Simulation summary

With r²SCAN, we obtain for Zn<sub>3</sub>Cd<sub>2</sub>Be<sub>2</sub>S<sub>7</sub> (Cm, #8) a unit-cell parameter a of 12.57 Å, a cell length b of 3.756 Å and a lattice constant c of 11.55 Å. Calculations on a (100) slab of Al<sub>2</sub>ZrSi (I4/mmm, #139) (slab thickness = 5.7 Å) with MS-PBEl yield an E<sub>vac</sub> − E<sub>F</sub> of 4.41 eV. With GGA-PBEsol, we obtain for Zr6N2O (Pnnm) a V/N of 15.7 Å3/atom. With r²SCAN, we obtain for a neutral yttrium vacancy (V<sub>Y</sub>) (site 2 of 2) in MoY<sub>3</sub>C<sub>3</sub> (Cmcm, #63) (28-site supercell, all Δμ = 0 relative to the elemental phases) a ΔE<sub>f</sub> of 5.09 eV. With GGA-PBEsol, we obtain for CuCo<sub>2</sub>Ca<sub>2</sub>O<sub>5</sub> (Amm2, #38) (remark: doubtful) a V/N of 11.3 Å3/atom. With mBEEF, we obtain for AuK<sub>2</sub>IBr<sub>4</sub> (C2/m, #12) (remark: doubtful: it includes the strain energy of another functional's geometry) a formation enthalpy of -1.15 eV atom⁻¹. With GGA-PBEsol, we obtain for oxygen-site hydrogen (H<sub>O</sub>) (site 1 of 9) in calcium metasilicate-walstromite (substitution level 1/36) (remark: doubtful) a cell spin magnetic moment of 0.111 Bohr magnetons and a largest atomic spin magnetic moment of 0.013 Bohr magnetons. Calculations on Cu<sub>2</sub>Ge<sub>3</sub>O<sub>8</sub> (C2/m, #12) with r2SCAN+D3(BJ) (remark: not the ground state; doubtful) yield a m<sub>h</sub>* (harmonic average over directions) of 1.920 m₀. Calculations on fluorine-site oxygen (O<sub>F</sub>) in LiF<sub>2</sub>H (R-3m, #166) (substitution level 1/16) with HSE (remark: doubtful: the run may have ended in a false, metastable or unconverged electronic or spin state) yield a calculated max. energy gap near E<sub>F</sub> of 6.467 eV. Calculations on a neutral Rb vacancy in Rb2ScAgF6 (R-3) (40-atom cell) with r²SCAN yield a cell spin magnetic moment of 1 Bohr magnetons and a largest atomic spin magnetic moment of 0.192 Bohr magnetons. Calculations on CoCeC<sub>2</sub> (Cc, #9) with GGA-PBEsol yield a V/N of 12.2 Å3/atom. Calculations on a neutral interstitial hydrogen atom (H<sub>i</sub>) in In<sub>2</sub>NP (P3m1, #156) (36-site supercell, all Δμ = 0 relative to the elemental phases) with OFR2 (remark: doubtful: it includes the strain energy of another functional's geometry) yield a ΔE<sub>f</sub> of -0.27 eV. Calculations on Cu substituting for Ga in Ba2GaAl (R3m) (1 in 7) with rev-vdW-DF2 yield an electronic density of states near the Fermi level (within about 0.4 eV) of 0.904 states/eV per atom. Calculations on a (001) slab of In<sub>4</sub>Ni<sub>4</sub>Ca<sub>3</sub> (I-43m, #217) (slab thickness = 11.5 Å) with GGA-PBEsol yield an electronic density of states near the Fermi level (within about 0.2 eV) of 0.693 states/eV per atom. With r²SCAN, we obtain for gallium-site aluminum (Al<sub>Ga</sub>) (14-fold site) in Ga<sub>3</sub>RuY (Pm-3m, #221) (substitution level 1/18) an electronic density of states near the Fermi level (within about 0.4 eV) of 0.400 states/eV per atom. With DFT-LDA, we obtain for chromium-site molybdenum (Mo<sub>Cr</sub>) (6-fold site) in AgCr<sub>3</sub>O<sub>8</sub> (P-1, #2) (substitution level 1/9) (remark: doubtful: the moment doesn't fit the electron count, so bands are partly filled on this k-mesh) a cell spin magnetic moment of 8.723 Bohr magnetons and a largest atomic spin magnetic moment of 2.758 Bohr magnetons. Calculations on the (10-10) surface of MnPtF6 (R-3) (4.5 Å film) with r²SCAN (remark: not the ground state) yield a CBM depth below vacuum of 7.06 eV. With DD-r2SCANH, we obtain for Sn3ZnO4 (Amm2) a calculated max. energy gap near E<sub>F</sub> of 1.657 eV and a calculated HOMO-LUMO energy gap ΔE<sub>HL</sub> of 1.657 eV. With DFT-LDA, we obtain for a (101) slab of Al<sub>4</sub>Cr<sub>2</sub>Zr (I4/mmm, #139) (slab thickness = 3.9 Å) an electronic density of states near the Fermi level (within about 0.2 eV) of 0.633 states/eV per atom. With GGA-PBEsol, we obtain for a (100) slab of AlAu<sub>4</sub>Ti<sub>3</sub> (I4/mmm, #139) (slab thickness = 6.6 Å) a mean NN distance of 2.679 Å, a vertical distance between the film's topmost and bottommost nuclei of 4.705 Å and a minimum atomic pair distance r<sub>min</sub> of 2.618 Å. Calculations on TiNiSnS3 (P21/m) with rVV10 (remark: without LO-TO splitting) yield a maximum zone-center phonon frequency (no LO-TO splitting) of 346 1/cm. Calculations on a Bi-on-Al substitution in B2 ruthenium aluminide (Pm-3m) (1 of 16 replaced) with r2SCAN+SOC yield an electronic density of states near the Fermi level (within about 0.4 eV) of 0.693 states/eV per atom. Calculations on phosphorus-site germanium (Ge<sub>P</sub>) in NbKP<sub>2</sub>O<sub>8</sub> (C2/c, #15) (substitution level 1/8) with r²SCAN yield a cell spin magnetic moment of 1 Bohr magnetons and a largest atomic spin magnetic moment of 0.625 Bohr magnetons. With GGA-PBEsol, we obtain for Ge<sub>2</sub>O<sub>3</sub> (R-3, #148) (remark: doubtful: it includes the strain energy of another functional's geometry) a formation enthalpy of -1.53 eV atom⁻¹.